1. orthorhombic ordered Al$_{0.4}$Ga$_{0.6}$P [#44]: PBEsol (remark: doubtful) CBM effective mass 0.35 m_e
2. tetragonal AgBiOSe [#129]: HSEsol+SOC CBM effective mass 0.18 m_e
3. monoclinic WMoS$_{2}$Te$_{2}$ [#10]: rVV10 (remark: doubtful: the gap is so narrow that the bands may be inverted) CBM effective mass 1.20 m_e
4. trigonal CdHg$_{2}$ZnS$_{4}$ [#156]: r²SCAN+rVV10 CBM effective mass 0.08 m_e
5. triclinic Re2SSeTe2 [P-1, triclinic], two-dimensional (2D) nanosheet, number of layers: 3: HISS CBM effective mass 1.65 m_e
6. K2CdSnS4 [C2]: HSE06 CBM effective mass 0.35 m_e
7. trigonal La$_{3}$AlGa$_{4}$SnO$_{14}$ [#143]: r2SCAN CBM effective mass 0.43 m_e
8. ordered In$_{0.5}$Ga$_{0.5}$Al$_2$NP$_2$ [#8]: PBEsol CBM effective mass 0.16 m_e